α-cristobalite SiO$_{2}$(101) at a single-silanol coverage of 4.9 groups/nm², etch step (*O)3SiF + H2O(g) → (*O)2SiF(OH) + *OH (H2O breaking the Si-O back bond; biaxially strained by -2%), cell area 1.57 nm² | r²SCAN+rVV10 | slab HOMO energy vs. vacuum before the reaction step -8.26 eV | slab conduction band minimum (CBM) including surface states, relative to vacuum, before reaction -1.50 eV | change in surface-normal dipole per cell at the TS vs. the pre-reaction surface (outward positive) 0.20 e Å